Computed values

Task: estimate the r2SCAN+rVV10 result for K2GeAs2 [Ibam].
Answer: relative coherence contribution to the lattice thermal conductivity at 300 K (dispersion-corrected r2SCAN) 7 %, mean relative phonon linewidth at 300 K (dispersion-corrected r2SCAN) 3.0 %, r2SCAN BTE mean free path Λ50 at 50% thermal conductivity accumulation at 300 K 17.4 nm, Tr(κL)/3 of the isotopically pure material at 300 K (BTE, r2SCAN functional) 1.50 W m-1 K-1, relative weight of four-phonon processes in the scattering of heat-conducting phonons at 300 K (r2SCAN Boltzmann transport) 13 % and maximum directional lattice thermal conductivity at 300 K from the Boltzmann transport equation with r2SCAN 2.50 W m-1 K-1

Task: estimate the r2SCAN+rVV10 result for Sr3SiO [Pnma].
Answer: relative coherence contribution to the lattice thermal conductivity at 300 K (dispersion-corrected r2SCAN) 12 %, mean relative phonon linewidth at 300 K (dispersion-corrected r2SCAN) 2.8 %, r2SCAN BTE mean free path Λ50 at 50% thermal conductivity accumulation at 300 K 7.1 nm, Tr(κL)/3 of the isotopically pure material at 300 K (BTE, r2SCAN functional) 2.72 W m-1 K-1, relative weight of four-phonon processes in the scattering of heat-conducting phonons at 300 K (r2SCAN Boltzmann transport) 14 % and maximum directional lattice thermal conductivity at 300 K from the Boltzmann transport equation with r2SCAN 2.76 W m-1 K-1

Q: What does r2SCAN+rVV10 give for Rb2PtAs2 [Cmcm]?
A: The relative coherence contribution to the lattice thermal conductivity at 300 K (dispersion-corrected r2SCAN) is 15 %, the mean relative phonon linewidth at 300 K (dispersion-corrected r2SCAN) is 6.2 %, the r2SCAN BTE mean free path Λ50 at 50% thermal conductivity accumulation at 300 K is 11.1 nm, the Tr(κL)/3 of the isotopically pure material at 300 K (BTE, r2SCAN functional) is 0.61 W m-1 K-1, the relative weight of four-phonon processes in the scattering of heat-conducting phonons at 300 K (r2SCAN Boltzmann transport) is 15 % and the maximum directional lattice thermal conductivity at 300 K from the Boltzmann transport equation with r2SCAN is 0.78 W m-1 K-1.

Q: What does r2SCAN+rVV10 give for antiperovskite Sr3GeO [Pnma]?
A: The relative coherence contribution to the lattice thermal conductivity at 300 K (dispersion-corrected r2SCAN) is 16 %, the mean relative phonon linewidth at 300 K (dispersion-corrected r2SCAN) is 2.7 %, the r2SCAN BTE mean free path Λ50 at 50% thermal conductivity accumulation at 300 K is 6.1 nm, the Tr(κL)/3 of the isotopically pure material at 300 K (BTE, r2SCAN functional) is 1.99 W m-1 K-1, the relative weight of four-phonon processes in the scattering of heat-conducting phonons at 300 K (r2SCAN Boltzmann transport) is 13 % and the maximum directional lattice thermal conductivity at 300 K from the Boltzmann transport equation with r2SCAN is 2.06 W m-1 K-1.